{"compound": "alpha-Al2O3", "system": "germanium atom occupying an aluminum lattice site, charge +1, no free-carrier scattering, 1e20 defects/cm³", "method": "HSE06 (partly with r2SCAN force constants) + T-matrix and Boltzmann transport", "remark": "the same calculation in r2SCAN missed its lab check on dopants that give free carriers", "mode-averaged phonon scattering rate at 2 THz due solely to defect-induced mass disorder [ns⁻¹]": 0.25, "mode-averaged phonon scattering rate at 3 THz due solely to defect-induced mass disorder [ns⁻¹]": 1.7, "mode-averaged phonon scattering rate at 4 THz due solely to defect-induced mass disorder [ns⁻¹]": 8.5, "mode-averaged phonon scattering rate at 6 THz due solely to defect-induced mass disorder [ns⁻¹]": 140, "mode-averaged phonon scattering rate at 8 THz due solely to defect-induced mass disorder [ns⁻¹]": 84, "mode-averaged phonon scattering rate at 12 THz due solely to defect-induced mass disorder [ns⁻¹]": 38}
{"compound": "rhombohedral ZnInGaO4", "space_group": "R3m", "system": "lanthanum atom occupying a gallium lattice site, ordered model, neutral, 1e20 defects/cm³", "method": "r2SCAN + T-matrix and Boltzmann transport", "remark": "this method missed its lab check; the real, disordered material conducts heat much less well", "mode-averaged phonon scattering rate at 0.5 THz due solely to defect-induced mass disorder [ns⁻¹]": 0.0057, "mode-averaged phonon scattering rate at 1 THz due solely to defect-induced mass disorder [ns⁻¹]": 0.095, "mode-averaged phonon scattering rate at 1.5 THz due solely to defect-induced mass disorder [ns⁻¹]": 0.57, "mode-averaged phonon scattering rate at 2 THz due solely to defect-induced mass disorder [ns⁻¹]": 2.0, "mode-averaged phonon scattering rate at 3 THz due solely to defect-induced mass disorder [ns⁻¹]": 4.7, "mode-averaged phonon scattering rate at 4 THz due solely to defect-induced mass disorder [ns⁻¹]": 36}
{"compound": "zinc-blende GeSi", "system": "lanthanum atom occupying a germanium lattice site, ordered model, charge -1, La relaxed off the site, like an interstitial beside a vacancy, no free-carrier scattering, 1e20 defects/cm³", "method": "r2SCAN + T-matrix and Boltzmann transport", "remark": "this method missed its lab check on dopants that give free carriers; the real, disordered material conducts heat much less well; rough, as an atom is too loosely held to be harmonic", "mode-averaged phonon scattering rate at 0.5 THz due solely to defect-induced mass disorder [ns⁻¹]": 0.0084, "mode-averaged phonon scattering rate at 1 THz due solely to defect-induced mass disorder [ns⁻¹]": 0.16, "mode-averaged phonon scattering rate at 1.5 THz due solely to defect-induced mass disorder [ns⁻¹]": 1.2, "mode-averaged phonon scattering rate at 2 THz due solely to defect-induced mass disorder [ns⁻¹]": 8.7, "mode-averaged phonon scattering rate at 3 THz due solely to defect-induced mass disorder [ns⁻¹]": 48, "mode-averaged phonon scattering rate at 4 THz due solely to defect-induced mass disorder [ns⁻¹]": 25}
{"compound": "InAs", "system": "tantalum atom occupying an indium lattice site, charge +2, no free-carrier scattering, 1e20 defects/cm³", "method": "HSE06 (partly with r2SCAN force constants) + T-matrix and Boltzmann transport", "remark": "the same calculation in r2SCAN missed its lab check on dopants that give free carriers; the change in the bonds probably reaches beyond the atoms calculated; from a small supercell, whose images affect the defect strongly", "mode-averaged phonon scattering rate at 0.5 THz due solely to defect-induced mass disorder [ns⁻¹]": 0.020, "mode-averaged phonon scattering rate at 1 THz due solely to defect-induced mass disorder [ns⁻¹]": 0.76, "mode-averaged phonon scattering rate at 1.5 THz due solely to defect-induced mass disorder [ns⁻¹]": 17, "mode-averaged phonon scattering rate at 2 THz due solely to defect-induced mass disorder [ns⁻¹]": 8.2}
{"compound": "zinc-blende GaAs", "space_group": "F-43m", "system": "H on As's site, charge -2, H relaxed off the site, like an interstitial beside a vacancy, no free-carrier scattering, 1e20 defects/cm³", "method": "HSE06 (partly with r2SCAN force constants) + T-matrix and Boltzmann transport", "remark": "the same calculation in r2SCAN missed its lab check on dopants that give free carriers; from a small supercell, whose images affect the defect strongly; rough, as an atom is too loosely held to be harmonic", "mode-averaged phonon scattering rate at 0.5 THz due solely to defect-induced mass disorder [ns⁻¹]": 0.011, "mode-averaged phonon scattering rate at 1 THz due solely to defect-induced mass disorder [ns⁻¹]": 0.18, "mode-averaged phonon scattering rate at 1.5 THz due solely to defect-induced mass disorder [ns⁻¹]": 1.0, "mode-averaged phonon scattering rate at 2 THz due solely to defect-induced mass disorder [ns⁻¹]": 4.8, "mode-averaged phonon scattering rate at 3 THz due solely to defect-induced mass disorder [ns⁻¹]": 29, "mode-averaged phonon scattering rate at 4 THz due solely to defect-induced mass disorder [ns⁻¹]": 12}
{"compound": "MgO", "space_group": "Fm-3m", "system": "Pb on Mg's site, neutral, 1e20 defects/cm³", "method": "HSE06 (partly with r2SCAN force constants) + T-matrix and Boltzmann transport", "remark": "the same calculation in r2SCAN missed its lab check", "mode-averaged phonon scattering rate at 2 THz due solely to defect-induced mass disorder [ns⁻¹]": 15, "mode-averaged phonon scattering rate at 3 THz due solely to defect-induced mass disorder [ns⁻¹]": 690, "mode-averaged phonon scattering rate at 4 THz due solely to defect-induced mass disorder [ns⁻¹]": 150, "mode-averaged phonon scattering rate at 6 THz due solely to defect-induced mass disorder [ns⁻¹]": 44, "mode-averaged phonon scattering rate at 8 THz due solely to defect-induced mass disorder [ns⁻¹]": 26, "mode-averaged phonon scattering rate at 12 THz due solely to defect-induced mass disorder [ns⁻¹]": 22}
{"compound": "GaSb", "system": "zinc atom occupying a gallium lattice site, charge -1, no free-carrier scattering, 1e20 defects/cm³", "method": "HSE06 (partly with r2SCAN force constants) + T-matrix and Boltzmann transport", "remark": "the same calculation in r2SCAN missed its lab check on dopants that give free carriers", "mode-averaged phonon scattering rate at 0.5 THz due solely to defect-induced mass disorder [ns⁻¹]": 6.5e-05, "mode-averaged phonon scattering rate at 1 THz due solely to defect-induced mass disorder [ns⁻¹]": 0.0015, "mode-averaged phonon scattering rate at 1.5 THz due solely to defect-induced mass disorder [ns⁻¹]": 0.023, "mode-averaged phonon scattering rate at 2 THz due solely to defect-induced mass disorder [ns⁻¹]": 0.11, "mode-averaged phonon scattering rate at 3 THz due solely to defect-induced mass disorder [ns⁻¹]": 0.024}
{"compound": "c-BN", "system": "hydrogen atom occupying a nitrogen lattice site, charge +2, no free-carrier scattering, 1e20 defects/cm³", "method": "HSE06 (partly with r2SCAN force constants) + T-matrix and Boltzmann transport", "remark": "the same calculation in r2SCAN missed its lab check on dopants that give free carriers; from a small supercell, whose images affect the defect strongly; rough, as a distortion around the defect is nearly unstable", "mode-averaged phonon scattering rate at 3 THz due solely to defect-induced mass disorder [ns⁻¹]": 0.022, "mode-averaged phonon scattering rate at 4 THz due solely to defect-induced mass disorder [ns⁻¹]": 0.068, "mode-averaged phonon scattering rate at 6 THz due solely to defect-induced mass disorder [ns⁻¹]": 0.33, "mode-averaged phonon scattering rate at 8 THz due solely to defect-induced mass disorder [ns⁻¹]": 1.0, "mode-averaged phonon scattering rate at 12 THz due solely to defect-induced mass disorder [ns⁻¹]": 4.4, "mode-averaged phonon scattering rate at 16 THz due solely to defect-induced mass disorder [ns⁻¹]": 16}